Calculated properties

At the HSE06-D3(BJ) on r2SCAN+rVV10 geometries level, a bilayer of H-WSeTe (Se-W-Te from the bottom) midway between AbA BcB and AbA CaC stacking (stacking listed bottom to top, anions in uppercase) (remark: not checked against measurements; sensitive to the layer spacing, which this method didn't relax) shows an energy relative to AbA BcB stacking of 41.67 meV per unit cell.
At the HSE06-D3(BJ) on r2SCAN+rVV10 geometries level, the AbA AbA-stacked bilayer of WSSe (Se-W-S from the bottom) over WSSe (S-W-Se from the bottom) (in-plane lattice strained -2% along both axes, site letters run upward, cations lowercase and anions uppercase) (remark: not checked against measurements; sensitive to the layer spacing, which this method didn't relax) shows an energy relative to AbA BcB stacking of 120.28 meV per unit cell.
According to r2SCAN+rVV10, the AbA AbA-stacked bilayer of MoSSe (S-Mo-Se from the bottom) over MoSSe (Se-Mo-S from the bottom) (in-plane lattice strained -2% along both axes, site letters run upward, cations lowercase and anions uppercase) (remark: not checked against measurements) has an energy relative to AbA BcB stacking of 69.74 meV per unit cell and an interlayer spacing between the facing atomic planes of 3.700 Å.
At the r2SCAN+rVV10 level, a bilayer of H-MoSTe (Te-Mo-S from the bottom) on MoSe2 with its upper layer shifted 1/6 of the cell's long diagonal from AbA AbA stacking (sites lettered from the bottom, anions in capitals, strained to a common lattice, AbA BcB is at 1/3) (remark: not checked against measurements) shows an energy relative to AbA BcB stacking of 38.43 meV per unit cell, an interlayer spacing between the facing atomic planes of 3.808 Å and an electrostatic potential step (vacuum above minus below) of -1424.8 mV.